Relaxed structures from a DFT study of the ligand transfer O* + COF2 → O-COF* + F*, which hands F to a top Al atom (originally bonded to 3 O) on bare α-Al2O3(0001)

They can include metastable forms and reference structures, such as a clean host or a free molecule. Learned potentials proposed many of the starting structures, and made any amorphous part.

A slab (Al56CF2O85), relaxed in r2SCAN+rVV10 with the first 35 atoms held:
144
Lattice="12.5758 0 0 -6.2879 10.891 0 0 0 25" pbc="T T F"
Al 0.001 0 6
Al 8.085 1.556 6
Al 3.594 3.112 6
Al -0.897 4.668 6
Al 7.187 6.224 6
Al 2.696 7.78 6
Al -1.796 9.335 6
O 11.002 0.59 6.137
O 1.299 1.069 6.137
O 3.871 1.453 6.137
O 6.511 2.146 6.137
O 9.383 2.625 6.137
O -0.621 3.009 6.137
O 2.019 3.702 6.137
O 4.892 4.181 6.137
O 7.464 4.565 6.137
O -2.472 5.258 6.137
O 0.401 5.737 6.137
O 2.972 6.121 6.137
O 5.612 6.814 6.137
O -4.091 7.293 6.137
O -1.519 7.677 6.137
O 1.121 8.369 6.137
O 3.994 8.848 6.137
O 6.565 9.233 6.137
O -3.37 9.925 6.137
O -0.498 10.404 6.137
O 2.074 10.789 6.137
Al 5.391 1.038 7.002
Al 0.899 2.594 7.002
Al 8.984 4.149 7.002
Al 4.492 5.705 7.002
Al 0.001 7.261 7.002
Al -4.491 8.817 7.002
Al 3.594 10.373 7.002
Al 2.697 0.519 7.284
Al 10.78 2.075 7.284
Al 6.288 3.629 7.284
Al 1.797 5.186 7.283
Al -2.693 6.743 7.284
Al 5.391 8.299 7.284
Al 0.898 9.855 7.284
O 4.275 0.062 8.278
O 6.793 0.56 8.278
O 9.593 0.936 8.283
O -0.216 1.617 8.283
O 2.295 2.118 8.277
O 5.103 2.492 8.279
O 7.874 3.177 8.278
O 10.387 3.673 8.283
O 0.61 4.046 8.282
O 3.378 4.728 8.282
O 5.895 5.23 8.283
O 8.696 5.603 8.283
O -1.113 6.284 8.282
O 1.405 6.783 8.284
O 4.204 7.157 8.283
O 6.971 7.841 8.284
O -3.089 8.34 8.282
O -0.286 8.708 8.278
O 2.481 9.397 8.281
O 4.995 9.896 8.282
O -4.78 10.269 8.283
Al 0 0 9.178
Al 8.08 1.559 9.175
Al 3.593 3.105 9.173
Al -0.896 4.668 9.178
Al 7.189 6.224 9.179
Al 2.695 7.781 9.178
Al -1.791 9.338 9.175
Al 5.39 1.037 9.604
Al 0.899 2.593 9.579
Al 8.985 4.149 9.578
Al 4.492 5.702 9.574
Al 0.001 7.261 9.582
Al -4.488 8.819 9.581
Al 3.591 10.375 9.581
O 8.374 0.104 10.478
O 11.173 0.476 10.48
O 1.115 0.981 10.487
O 3.866 1.668 10.456
O 6.7 2.041 10.457
O 9.2 2.54 10.487
O -0.606 3.214 10.482
O 2.185 3.585 10.484
O 4.707 4.094 10.48
O 7.481 4.768 10.486
O -2.301 5.143 10.483
O 0.216 5.644 10.48
O 2.991 6.323 10.486
O 5.78 6.694 10.487
O 8.298 7.201 10.48
O -1.505 7.879 10.48
O 1.293 8.254 10.482
O 3.808 8.759 10.479
O 6.579 9.439 10.481
O -3.199 9.812 10.48
O -0.683 10.295 10.459
Al 2.715 0.521 11.48
Al 10.776 2.073 11.479
Al 6.284 3.61 11.474
Al 1.799 5.182 11.48
Al -2.691 6.748 11.478
Al 5.39 8.302 11.478
Al 0.886 9.867 11.477
Al 0.006 0.001 11.76
Al 8.066 1.551 11.757
Al 3.605 3.095 11.751
Al -0.896 4.669 11.761
Al 7.187 6.219 11.763
Al 2.69 7.786 11.76
Al -1.789 9.352 11.757
O 6.942 0.452 12.607
O 9.595 1.143 12.623
O -0.402 1.523 12.624
O 2.483 2.003 12.638
O 5.122 2.667 12.591
O 7.679 3.074 12.64
O -2.014 3.558 12.624
O 0.623 4.253 12.625
O 3.198 4.623 12.623
O 6.067 5.106 12.627
O 8.709 5.81 12.624
O -1.297 6.192 12.625
O 1.578 6.67 12.624
O 4.214 7.37 12.62
O 6.788 7.747 12.623
O -2.909 8.233 12.621
O -0.276 8.923 12.628
O 2.29 9.308 12.624
O 5.17 9.785 12.623
O -4.762 10.479 12.626
O -2.179 10.874 12.612
Al 0.901 2.591 12.707
Al 8.983 4.146 12.702
Al 4.49 5.707 12.676
Al 0.001 7.263 12.737
Al -4.487 8.818 12.733
Al 3.592 10.375 12.734
Al 5.391 1.032 13.009
O 5.424 1.164 14.962
F 4.92 3.287 15.351
C 5.278 2.103 15.686
F 5.465 2.026 16.965

A slab (Al56CF2O85), relaxed in r2SCAN+rVV10 with the first 35 atoms held:
144
Lattice="12.5758 0 0 -6.2879 10.891 0 0 0 25" pbc="T T F"
Al 0.001 0 6
Al 8.085 1.556 6
Al 3.594 3.112 6
Al -0.897 4.668 6
Al 7.187 6.224 6
Al 2.696 7.78 6
Al -1.796 9.335 6
O 11.002 0.59 6.137
O 1.299 1.069 6.137
O 3.871 1.453 6.137
O 6.511 2.146 6.137
O 9.383 2.625 6.137
O -0.621 3.009 6.137
O 2.019 3.702 6.137
O 4.892 4.181 6.137
O 7.464 4.565 6.137
O -2.472 5.258 6.137
O 0.401 5.737 6.137
O 2.972 6.121 6.137
O 5.612 6.814 6.137
O -4.091 7.293 6.137
O -1.519 7.677 6.137
O 1.121 8.369 6.137
O 3.994 8.848 6.137
O 6.565 9.233 6.137
O -3.37 9.925 6.137
O -0.498 10.404 6.137
O 2.074 10.789 6.137
Al 5.391 1.038 7.002
Al 0.899 2.594 7.002
Al 8.984 4.149 7.002
Al 4.492 5.705 7.002
Al 0.001 7.261 7.002
Al -4.491 8.817 7.002
Al 3.594 10.373 7.002
Al 2.697 0.519 7.284
Al 10.78 2.075 7.283
Al 6.288 3.629 7.284
Al 1.797 5.186 7.284
Al -2.693 6.743 7.284
Al 5.391 8.298 7.284
Al 0.898 9.855 7.284
O 4.276 0.062 8.278
O 6.794 0.559 8.279
O 9.593 0.936 8.283
O -0.217 1.617 8.283
O 2.296 2.118 8.277
O 5.103 2.491 8.278
O 7.874 3.177 8.278
O 10.386 3.673 8.282
O 0.61 4.046 8.281
O 3.379 4.729 8.282
O 5.896 5.23 8.283
O 8.696 5.602 8.283
O -1.113 6.283 8.283
O 1.403 6.783 8.283
O 4.204 7.158 8.284
O 6.972 7.842 8.282
O -3.088 8.34 8.283
O -0.286 8.708 8.278
O 2.481 9.396 8.283
O 4.995 9.897 8.283
O -4.779 10.269 8.282
Al 0.002 0 9.178
Al 8.079 1.56 9.174
Al 3.593 3.106 9.174
Al -0.897 4.667 9.178
Al 7.188 6.226 9.179
Al 2.694 7.779 9.179
Al -1.791 9.338 9.176
Al 5.389 1.037 9.604
Al 0.9 2.593 9.581
Al 8.983 4.149 9.576
Al 4.492 5.702 9.579
Al 0 7.261 9.58
Al -4.487 8.819 9.581
Al 3.591 10.375 9.576
O 8.377 0.103 10.48
O 11.168 0.474 10.485
O 1.113 0.978 10.482
O 3.868 1.668 10.458
O 6.699 2.041 10.457
O 9.199 2.541 10.487
O -0.608 3.215 10.48
O 2.188 3.588 10.48
O 4.708 4.09 10.478
O 7.481 4.767 10.488
O -2.303 5.141 10.484
O 0.215 5.645 10.481
O 2.987 6.327 10.481
O 5.784 6.697 10.483
O 8.299 7.202 10.479
O -1.503 7.879 10.484
O 1.29 8.254 10.484
O 3.807 8.762 10.485
O 6.58 9.439 10.479
O -3.197 9.812 10.479
O -0.683 10.294 10.458
Al 2.714 0.523 11.479
Al 10.777 2.075 11.48
Al 6.28 3.612 11.478
Al 1.8 5.181 11.477
Al -2.693 6.749 11.478
Al 5.393 8.298 11.478
Al 0.884 9.867 11.476
Al 0.009 0.001 11.76
Al 8.064 1.552 11.753
Al 3.604 3.098 11.755
Al -0.896 4.667 11.761
Al 7.185 6.22 11.762
Al 2.691 7.782 11.762
Al -1.79 9.355 11.758
O 6.937 0.453 12.599
O 9.592 1.143 12.624
O -0.401 1.523 12.625
O 2.478 2.002 12.629
O 5.118 2.674 12.605
O 7.679 3.072 12.639
O -2.015 3.557 12.624
O 0.623 4.252 12.625
O 3.196 4.627 12.62
O 6.067 5.108 12.627
O 8.707 5.812 12.623
O -1.299 6.19 12.624
O 1.576 6.669 12.624
O 4.215 7.365 12.622
O 6.789 7.747 12.624
O -2.909 8.234 12.622
O -0.278 8.925 12.634
O 2.288 9.308 12.626
O 5.175 9.782 12.621
O -4.76 10.478 12.624
O -2.18 10.876 12.612
Al 0.901 2.592 12.735
Al 8.982 4.148 12.685
Al 4.491 5.703 12.723
Al -0.001 7.262 12.719
Al -4.487 8.818 12.739
Al 3.596 10.373 12.688
Al 5.385 1.039 13.01
O 5.521 1.097 14.963
F 7.703 1.342 15.246
C 6.493 1.218 15.647
F 6.433 1.237 16.94

A slab (Al56CF2O85), relaxed in r2SCAN+rVV10 with the first 35 atoms held:
144
Lattice="12.5758 0 0 -6.2879 10.891 0 0 0 25" pbc="T T F"
Al 0.001 0 6
Al 8.085 1.556 6
Al 3.594 3.112 6
Al -0.897 4.668 6
Al 7.187 6.224 6
Al 2.696 7.78 6
Al -1.796 9.335 6
O 11.002 0.59 6.137
O 1.299 1.069 6.137
O 3.871 1.453 6.137
O 6.511 2.146 6.137
O 9.383 2.625 6.137
O -0.621 3.009 6.137
O 2.019 3.702 6.137
O 4.892 4.181 6.137
O 7.464 4.565 6.137
O -2.472 5.258 6.137
O 0.401 5.737 6.137
O 2.972 6.121 6.137
O 5.612 6.814 6.137
O -4.091 7.293 6.137
O -1.519 7.677 6.137
O 1.121 8.369 6.137
O 3.994 8.848 6.137
O 6.565 9.233 6.137
O -3.37 9.925 6.137
O -0.498 10.404 6.137
O 2.074 10.789 6.137
Al 5.391 1.038 7.002
Al 0.899 2.594 7.002
Al 8.984 4.149 7.002
Al 4.492 5.705 7.002
Al 0.001 7.261 7.002
Al -4.491 8.817 7.002
Al 3.594 10.373 7.002
Al 2.696 0.518 7.285
Al 10.781 2.074 7.282
Al 6.288 3.628 7.283
Al 1.797 5.186 7.285
Al -2.693 6.743 7.28
Al 5.389 8.3 7.283
Al 0.898 9.855 7.285
O 4.271 0.069 8.286
O 6.79 0.565 8.283
O 9.593 0.935 8.278
O -0.215 1.618 8.282
O 2.301 2.112 8.286
O 5.1 2.49 8.287
O 7.87 3.176 8.277
O 10.387 3.673 8.279
O 0.614 4.043 8.282
O 3.385 4.726 8.292
O 5.891 5.225 8.287
O 8.699 5.605 8.273
O -1.111 6.283 8.279
O 1.404 6.782 8.281
O 4.203 7.156 8.279
O 6.971 7.844 8.277
O -3.09 8.341 8.278
O -0.288 8.707 8.273
O 2.479 9.398 8.28
O 4.993 9.897 8.281
O -4.782 10.269 8.279
Al 12.574 0.001 9.177
Al 8.086 1.559 9.171
Al 3.592 3.101 9.176
Al -0.893 4.668 9.176
Al 7.192 6.233 9.163
Al 2.695 7.78 9.174
Al -1.794 9.336 9.168
Al 5.387 1.029 9.617
Al 0.895 2.588 9.591
Al 9 4.151 9.573
Al 4.492 5.705 9.585
Al -0.002 7.259 9.582
Al -4.492 8.824 9.584
Al 3.587 10.376 9.581
O 7.489 4.79 10.443
O -0.687 10.281 10.447
O 8.36 0.112 10.465
O 11.167 0.48 10.478
O 1.113 0.972 10.48
O 3.9 1.681 10.526
O 6.666 2.057 10.482
O 9.186 2.535 10.472
O -0.617 3.215 10.478
O 2.196 3.589 10.472
O 4.722 4.055 10.513
O -2.296 5.146 10.473
O 0.216 5.64 10.476
O 2.986 6.326 10.477
O 5.784 6.708 10.468
O 8.297 7.202 10.472
O -1.512 7.873 10.475
O 1.29 8.253 10.474
O 3.802 8.758 10.474
O 6.57 9.441 10.477
O -3.202 9.814 10.471
Al 6.347 3.675 11.381
Al 2.707 0.512 11.496
Al 10.761 2.074 11.473
Al 1.791 5.187 11.47
Al -2.696 6.737 11.473
Al 5.382 8.309 11.472
Al 0.88 9.859 11.459
Al 7.185 6.242 11.744
Al -1.803 9.331 11.737
Al -0.003 0.005 11.758
Al 8.044 1.547 11.755
Al 3.561 3.1 11.76
Al -0.905 4.662 11.758
Al 2.686 7.786 11.755
O 6.928 0.435 12.579
O 9.575 1.147 12.618
O -0.417 1.525 12.627
O 2.45 1.999 12.622
O 7.647 3.09 12.593
O -2.037 3.56 12.623
O 0.618 4.246 12.621
O 3.199 4.64 12.596
O 6.046 5.104 12.552
O 8.693 5.796 12.613
O -1.302 6.187 12.623
O 1.569 6.671 12.617
O 4.209 7.375 12.621
O 6.78 7.75 12.623
O -2.924 8.219 12.612
O -0.289 8.92 12.627
O 2.284 9.31 12.613
O 5.155 9.791 12.619
O -4.776 10.473 12.628
O -2.193 10.839 12.604
Al 0.88 2.589 12.805
Al 8.963 4.139 12.792
Al 4.486 5.72 12.758
Al -0.007 7.26 12.769
Al -4.493 8.817 12.781
Al 3.579 10.381 12.767
O 5.034 2.648 12.914
Al 5.407 0.832 13.224
C 5.044 2.751 14.388
O 5.325 1.557 14.839
F 3.839 3.219 14.803
F 5.923 3.699 14.78

A slab (Al56CF2O85), relaxed in r2SCAN+rVV10 with the first 35 atoms held:
144
Lattice="12.5758 0 0 -6.2879 10.891 0 0 0 25" pbc="T T F"
Al 0.001 0 6
Al 8.085 1.556 6
Al 3.594 3.112 6
Al -0.897 4.668 6
Al 7.187 6.224 6
Al 2.696 7.78 6
Al -1.796 9.335 6
O 11.002 0.59 6.137
O 1.299 1.069 6.137
O 3.871 1.453 6.137
O 6.511 2.146 6.137
O 9.383 2.625 6.137
O -0.621 3.009 6.137
O 2.019 3.702 6.137
O 4.892 4.181 6.137
O 7.464 4.565 6.137
O -2.472 5.258 6.137
O 0.401 5.737 6.137
O 2.972 6.121 6.137
O 5.612 6.814 6.137
O -4.091 7.293 6.137
O -1.519 7.677 6.137
O 1.121 8.369 6.137
O 3.994 8.848 6.137
O 6.565 9.233 6.137
O -3.37 9.925 6.137
O -0.498 10.404 6.137
O 2.074 10.789 6.137
Al 5.391 1.038 7.002
Al 0.899 2.594 7.002
Al 8.984 4.149 7.002
Al 4.492 5.705 7.002
Al 0.001 7.261 7.002
Al -4.491 8.817 7.002
Al 3.594 10.373 7.002
Al 2.686 0.514 7.283
Al 10.785 2.074 7.282
Al 6.298 3.638 7.277
Al 1.789 5.196 7.28
Al -2.694 6.74 7.284
Al 5.388 8.297 7.289
Al 0.902 9.845 7.29
O 4.276 0.069 8.305
O 6.791 0.578 8.299
O 9.615 0.919 8.266
O -0.203 1.607 8.283
O 2.327 2.101 8.299
O 5.084 2.484 8.291
O 7.852 3.14 8.288
O 10.385 3.663 8.277
O 0.615 4.036 8.276
O 3.372 4.749 8.269
O 5.882 5.223 8.272
O 8.699 5.6 8.252
O -1.107 6.297 8.272
O 1.394 6.794 8.274
O 4.198 7.16 8.281
O 6.973 7.848 8.268
O -3.093 8.343 8.276
O -0.297 8.741 8.302
O 2.479 9.395 8.288
O 4.994 9.886 8.29
O -4.779 10.271 8.284
Al 3.579 3.173 9.129
Al 7.194 6.234 9.15
Al 8.154 1.521 9.17
Al -0.891 4.676 9.18
Al 2.684 7.772 9.193
Al -1.83 9.316 9.204
Al 6.284 10.875 9.192
Al 5.383 1.039 9.493
Al 0.874 2.566 9.594
Al 9.015 4.144 9.601
Al 4.496 5.732 9.616
Al -0.006 7.27 9.601
Al -4.504 8.814 9.602
Al 3.602 10.343 9.611
O 9.144 2.494 10.448
O 2.197 3.563 10.429
O 7.483 4.799 10.361
O -2.273 5.158 10.427
O 5.805 6.719 10.441
O 8.365 0.103 10.466
O 11.169 0.469 10.488
O 1.123 0.96 10.502
O -0.625 3.199 10.471
O 4.7 4.034 10.463
O 0.216 5.64 10.465
O 2.959 6.326 10.458
O 8.303 7.2 10.463
O -1.515 7.909 10.486
O 1.293 8.26 10.49
O 3.81 8.724 10.507
O 6.564 9.431 10.493
O -3.206 9.808 10.487
O 6.51 2.009 10.624
O -0.687 10.406 10.561
O 3.999 1.615 10.688
Al 6.406 3.742 11.32
Al 10.739 2.087 11.504
Al 1.76 5.205 11.465
Al -2.725 6.691 11.494
Al 5.381 8.243 11.511
Al 0.939 9.833 11.53
Al 2.658 0.469 11.571
Al 3.483 3.149 11.699
Al 7.207 6.222 11.739
Al 8.083 1.581 11.828
Al -0.968 4.641 11.767
Al 2.725 7.728 11.797
Al -1.83 9.292 11.821
Al 6.256 10.866 11.771
Al 5.383 0.941 12.061
O 3.164 4.645 12.55
O 6.028 5.097 12.463
O 8.696 5.732 12.549
O 6.943 0.447 12.603
O 9.594 1.118 12.646
O -0.429 1.501 12.64
O 2.432 2.026 12.636
O 7.646 3.139 12.557
O 10.46 3.558 12.569
O 0.59 4.239 12.597
O -1.309 6.183 12.615
O 1.559 6.655 12.636
O 6.778 7.715 12.642
O -0.277 8.894 12.625
O 5.149 9.744 12.643
O -2.204 10.845 12.633
O 4.227 7.24 12.667
O -2.949 8.19 12.652
O 2.317 9.267 12.655
O -4.807 10.442 12.67
Al 0.843 2.588 12.822
Al -0.013 7.239 12.81
Al 3.589 10.359 12.843
O 5.001 2.645 12.915
Al -4.514 8.785 12.854
Al 4.504 5.582 13.068
Al 8.942 4.143 13.254
C 5.118 3.105 14.127
O 4.826 4.223 14.52
F 8.881 4.131 14.916
F 5.574 2.227 14.971

A slab (Al56CF2O85), relaxed in r2SCAN+rVV10 with the first 35 atoms held:
144
Lattice="12.5758 0 0 -6.2879 10.891 0 0 0 25" pbc="T T F"
Al 0.001 0 6
Al 8.085 1.556 6
Al 3.594 3.112 6
Al -0.897 4.668 6
Al 7.187 6.224 6
Al 2.696 7.78 6
Al -1.796 9.335 6
O 11.002 0.59 6.137
O 1.299 1.069 6.137
O 3.871 1.453 6.137
O 6.511 2.146 6.137
O 9.383 2.625 6.137
O -0.621 3.009 6.137
O 2.019 3.702 6.137
O 4.892 4.181 6.137
O 7.464 4.565 6.137
O -2.472 5.258 6.137
O 0.401 5.737 6.137
O 2.972 6.121 6.137
O 5.612 6.814 6.137
O -4.091 7.293 6.137
O -1.519 7.677 6.137
O 1.121 8.369 6.137
O 3.994 8.848 6.137
O 6.565 9.233 6.137
O -3.37 9.925 6.137
O -0.498 10.404 6.137
O 2.074 10.789 6.137
Al 5.391 1.038 7.002
Al 0.899 2.594 7.002
Al 8.984 4.149 7.002
Al 4.492 5.705 7.002
Al 0.001 7.261 7.002
Al -4.491 8.817 7.002
Al 3.594 10.373 7.002
Al 2.692 0.52 7.286
Al 10.779 2.075 7.29
Al 6.288 3.626 7.284
Al 1.797 5.183 7.281
Al -2.693 6.742 7.277
Al 5.388 8.302 7.283
Al 0.902 9.857 7.279
O 4.279 0.074 8.27
O 6.791 0.567 8.28
O 9.592 0.93 8.274
O -0.216 1.616 8.293
O 2.294 2.113 8.289
O 5.096 2.493 8.287
O 7.863 3.183 8.292
O 10.383 3.675 8.285
O 0.611 4.045 8.284
O 3.375 4.724 8.286
O 5.892 5.216 8.28
O 8.693 5.597 8.276
O -1.107 6.285 8.273
O 1.41 6.785 8.279
O 4.202 7.151 8.276
O 6.976 7.841 8.283
O -3.091 8.336 8.285
O -0.276 8.722 8.26
O 2.481 9.397 8.279
O 4.991 9.895 8.279
O -4.783 10.269 8.282
Al 7.184 6.215 9.13
Al -1.785 9.36 9.146
Al 8.088 1.555 9.175
Al 3.585 3.104 9.188
Al -0.894 4.667 9.172
Al 2.709 7.786 9.177
Al 6.277 10.884 9.192
Al 5.388 1.054 9.593
Al 0.886 2.58 9.598
Al 8.975 4.131 9.624
Al 4.47 5.689 9.583
Al 0.043 7.264 9.552
Al -4.496 8.833 9.607
Al 3.588 10.377 9.589
O 5.766 6.703 10.434
O -1.459 7.92 10.391
O -3.179 9.828 10.443
O 8.366 0.102 10.479
O 11.164 0.471 10.492
O 1.108 0.959 10.506
O 3.872 1.658 10.495
O 6.678 2.048 10.484
O 9.193 2.502 10.451
O -0.634 3.223 10.483
O 2.174 3.583 10.489
O 4.703 4.088 10.498
O 7.492 4.801 10.538
O -2.321 5.175 10.461
O 0.192 5.655 10.481
O 2.968 6.32 10.48
O 8.309 7.132 10.472
O 1.3 8.261 10.471
O 3.804 8.75 10.473
O 6.557 9.441 10.46
O -0.683 10.325 10.472
Al -2.598 6.83 11.232
Al 2.673 0.483 11.509
Al 10.753 2.079 11.482
Al 6.309 3.624 11.523
Al 1.764 5.178 11.479
Al 5.379 8.313 11.465
Al 0.893 9.86 11.472
Al 8.075 1.581 11.75
Al 7.075 6.236 11.662
Al -1.817 9.356 11.73
Al 3.579 3.095 11.768
Al -0.98 4.652 11.773
Al 2.679 7.775 11.76
Al 6.305 10.858 11.794
O -2.957 8.168 12.443
O 6.792 7.729 12.536
O 6.955 0.452 12.616
O 9.582 1.153 12.643
O -0.411 1.513 12.632
O 2.444 1.987 12.636
O 5.102 2.695 12.646
O 7.706 3.109 12.613
O 10.467 3.578 12.603
O 0.567 4.257 12.627
O 3.163 4.622 12.635
O 6.059 5.135 12.629
O -1.393 6.213 12.573
O 1.54 6.668 12.619
O 4.205 7.349 12.611
O -0.305 8.903 12.594
O 2.286 9.303 12.621
O 5.148 9.77 12.635
O -2.203 10.847 12.643
Al -0.044 7.241 12.739
O -4.758 10.361 12.654
Al 5.382 1.035 12.793
Al 0.873 2.599 12.786
Al 4.463 5.69 12.779
Al 3.578 10.382 12.782
Al -4.474 8.702 13.073
Al 9.018 3.749 13.526
O 8.603 5.68 13.55
C 8.741 6.48 14.529
O -4.184 7.663 14.639
F 9.055 3.359 15.132
F -3.236 5.972 15.585

A slab (Al56CF2O85), relaxed in r2SCAN+rVV10 with the first 35 atoms held:
144
Lattice="12.5758 0 0 -6.2879 10.891 0 0 0 25" pbc="T T F"
Al 0.001 0 6
Al 8.085 1.556 6
Al 3.594 3.112 6
Al -0.897 4.668 6
Al 7.187 6.224 6
Al 2.696 7.78 6
Al -1.796 9.335 6
O 11.002 0.59 6.137
O 1.299 1.069 6.137
O 3.871 1.453 6.137
O 6.511 2.146 6.137
O 9.383 2.625 6.137
O -0.621 3.009 6.137
O 2.019 3.702 6.137
O 4.892 4.181 6.137
O 7.464 4.565 6.137
O -2.472 5.258 6.137
O 0.401 5.737 6.137
O 2.972 6.121 6.137
O 5.612 6.814 6.137
O -4.091 7.293 6.137
O -1.519 7.677 6.137
O 1.121 8.369 6.137
O 3.994 8.848 6.137
O 6.565 9.233 6.137
O -3.37 9.925 6.137
O -0.498 10.404 6.137
O 2.074 10.789 6.137
Al 5.391 1.038 7.002
Al 0.899 2.594 7.002
Al 8.984 4.149 7.002
Al 4.492 5.705 7.002
Al 0.001 7.261 7.002
Al -4.491 8.817 7.002
Al 3.594 10.373 7.002
Al 2.693 0.518 7.281
Al 10.781 2.078 7.284
Al 6.291 3.631 7.282
Al 1.797 5.187 7.284
Al -2.693 6.741 7.286
Al 5.39 8.301 7.284
Al 0.899 9.854 7.28
O 4.274 0.058 8.282
O 6.793 0.554 8.269
O 9.599 0.927 8.27
O -0.211 1.619 8.279
O 2.302 2.114 8.277
O 5.1 2.489 8.277
O 7.863 3.18 8.285
O 10.385 3.675 8.275
O 0.614 4.05 8.279
O 3.383 4.732 8.287
O 5.888 5.235 8.286
O 8.689 5.601 8.288
O -1.108 6.292 8.274
O 1.403 6.789 8.275
O 4.215 7.158 8.292
O 6.964 7.843 8.29
O -3.094 8.34 8.283
O -0.289 8.714 8.281
O 2.481 9.396 8.278
O 4.999 9.897 8.282
O -4.78 10.268 8.284
Al -0.001 0.005 9.18
Al 8.1 1.545 9.164
Al 3.592 3.11 9.161
Al -0.902 4.673 9.174
Al 7.181 6.226 9.159
Al 2.696 7.779 9.159
Al -1.799 9.325 9.183
Al 5.381 1.01 9.562
Al 0.896 2.598 9.58
Al 8.993 4.153 9.622
Al 4.491 5.717 9.621
Al -0.007 7.27 9.582
Al -4.489 8.826 9.588
Al 3.6 10.379 9.587
O 6.687 1.993 10.423
O 9.192 2.51 10.438
O -2.28 5.171 10.443
O 8.38 0.106 10.475
O 11.18 0.484 10.48
O 1.122 0.981 10.476
O 3.898 1.673 10.478
O -0.602 3.227 10.461
O 2.211 3.597 10.457
O 4.741 4.098 10.492
O 7.41 4.798 10.482
O 0.224 5.665 10.48
O 2.967 6.344 10.466
O 8.304 7.203 10.474
O -1.511 7.888 10.482
O 1.288 8.264 10.484
O 3.816 8.757 10.467
O 6.58 9.436 10.491
O -3.196 9.821 10.485
O -0.682 10.308 10.474
O 5.791 6.676 10.556
Al 6.332 3.521 11.302
Al 1.783 5.188 11.428
Al 2.702 0.534 11.477
Al 10.769 2.114 11.482
Al -2.69 6.714 11.507
Al 5.388 8.3 11.495
Al 0.898 9.89 11.476
Al 3.614 3.141 11.743
Al 7.254 6.263 11.724
Al 2.686 7.826 11.711
Al 0 0.019 11.76
Al 8.114 1.609 11.769
Al -0.934 4.665 11.763
Al -1.788 9.338 11.765
O 7.671 3.184 12.519
O 6.965 0.497 12.608
O 9.607 1.164 12.633
O -0.392 1.544 12.617
O 2.489 2.03 12.614
O 5.156 2.766 12.599
O 10.507 3.578 12.555
O 0.618 4.268 12.599
O 3.161 4.63 12.602
O 8.695 5.752 12.598
O -1.278 6.205 12.626
O 4.181 7.423 12.622
O 6.801 7.75 12.648
O -2.916 8.231 12.628
O -0.261 8.925 12.622
O 2.295 9.336 12.611
O 5.171 9.797 12.629
O -4.762 10.495 12.628
O -2.175 10.887 12.619
O 1.633 6.682 12.664
Al 5.394 1.088 12.778
Al 0.904 2.612 12.772
Al 0.031 7.264 12.757
Al -4.482 8.838 12.778
Al 3.597 10.399 12.778
O 5.964 5.357 13.113
Al 8.997 4.125 13.229
Al 4.043 5.88 13.255
C 5.945 5.56 14.371
F 8.989 3.99 14.891
O 4.838 5.746 14.931
F 7.026 5.611 15.051
